{"compound": "AuCoAs2", "space_group": "P-3m1", "system": "(11-20) surface, 7.7 Å film", "method": "SevenNet-l3i5 (machine-learned potential)", "surface energy [J/m2]": 0.8}
{"compound": "ZrHfN2", "space_group": "P4/mmm", "method": "PBEsol", "lattice constant a [Å]": 3.200, "lattice constant c [Å]": 4.530, "density [g/cm³]": 10.66, "mean distance to the nearest neighbour [Å]": 2.263, "shortest distance between two atoms [Å]": 2.263}
{"compound": "Li3AlGa2S3Se3", "space_group": "Cm", "system": "(010) slab, thickness t = 11.0 Å", "method": "LDA", "computed band gap [eV]": 2.0}
{"compound": "Ni2AgSn", "space_group": "R-3m", "system": "substitutional copper on the silver site (CuAg), 12.5% Cu doping, +1.6% biaxial strain in the (111) plane", "method": "PBE", "density of states within about 0.4 eV of the Fermi level [states/eV per atom]": 0.595}
{"compound": "W4Re", "space_group": "R-3m", "system": "(0001) slab, thickness t = 13.6 Å", "method": "r²SCAN", "density of states within about 0.2 eV of the Fermi level [states/eV per atom]": 0.508}
{"compound": "MgCdZn2SeS3", "space_group": "Cm", "method": "LDA", "volume [Å³/atom]": 22}
{"compound": "Al2AsSb", "space_group": "F-43m", "system": "substitutional silicon on the arsenic site (SiAs), with 25% silicon", "method": "rSCAN", "computed widest gap near the Fermi level [eV]": 0.893, "computed gap between filled and empty levels [eV]": 0.000}
{"compound": "Ni2In3", "space_group": "P-3m1", "system": "(0001) slab, thickness t = 10.5 Å", "method": "PW91", "remark": "doubtful: it includes the strain energy of another functional's geometry", "surface energy [J/m2]": 0.9}
{"compound": "AlVC2", "space_group": "P63mc", "system": "substitutional silicon on the aluminum site (Si(Al)), 1/8 substitution", "method": "LDA", "remark": "doubtful", "net spin moment of the cell [μB]": 0.255, "largest spin moment on one atom [μB]": 0.079}
{"compound": "Cd3Hg3S2Se4", "space_group": "P3m1", "system": "neutral Hg vacancy (site 1 of 3), 36-atom cell, from the pure elements", "method": "r²SCAN", "formation energy [eV]": 2.7}
{"compound": "AlNO4", "space_group": "P21", "system": "(100) slab, thickness t = 7.8 Å", "method": "PBEsol", "electron affinity [eV]": 5.7}
{"compound": "TiWC", "space_group": "P3m1", "method": "PBEsol", "density of states within about 0.2 eV of the Fermi level [states/eV per atom]": 0.335, "mean Fermi velocity [10⁵ m/s]": 2.220}
{"compound": "Ti4CN3", "space_group": "R-3m", "system": "neutral titanium vacancy (VTi) (next to 3 C and 3 N), supercell size: 32 atoms", "method": "PBEsol", "density of states within about 0.4 eV of the Fermi level [states/eV per atom]": 0.314}
{"compound": "Sn2CSi", "space_group": "P-4m2", "system": "substitutional gallium on the tin site (GaSn), 1/16 substitution", "method": "r²SCAN", "density of states within about 0.4 eV of the Fermi level [states/eV per atom]": 0.187}
{"compound": "Si3CGe2", "space_group": "P3m1", "system": "substitutional boron on the carbon site (BC), +2.25% biaxial strain in the (0001) plane (indexed on the ordered cell), 1 in 4", "method": "PBEsol", "lattice constant a [Å]": 3.724, "lattice constant c [Å]": 9.080, "mean distance from the doped site to its nearest neighbour [Å]": 1.990, "change in volume per atom [%]": 0.953}
{"compound": "BaRh2AsP", "space_group": "I4mm", "method": "PBEsol", "lattice constant a [Å]": 3.974, "lattice constant c [Å]": 12.75, "density [g/cm³]": 7.410, "mean distance to the nearest neighbour [Å]": 2.560, "shortest distance between two atoms [Å]": 2.327}